{"compound": "SnV4Te8", "space_group": "F-43m", "method": "r²SCAN+rVV10", "volume per atom [Å³/atom]": 28}
{"compound": "K2YbMoO4(PO4)", "space_group": "Ibca", "method": "r²SCAN", "volume per atom [Å³/atom]": 16}
{"compound": "Fe5RuIr6", "space_group": "Immm", "method": "r²SCAN", "volume per atom [Å³/atom]": 13}
{"compound": "Ba3ScTa2O9", "space_group": "P-3m1", "method": "r²SCAN", "volume per atom [Å³/atom]": 14}
{"compound": "CrFe5", "space_group": "Cmmm", "method": "r²SCAN", "volume per atom [Å³/atom]": 12}
{"compound": "Mg2Pd3", "space_group": "P4/mmm", "method": "r²SCAN", "volume per atom [Å³/atom]": 16}
{"compound": "C9H11Cl3N2O3", "space_group": "P-1", "method": "r²SCAN+rVV10", "volume per atom [Å³/atom]": 11}
{"compound": "Sc6Ru5Ag", "space_group": "Immm", "method": "r²SCAN", "volume per atom [Å³/atom]": 17}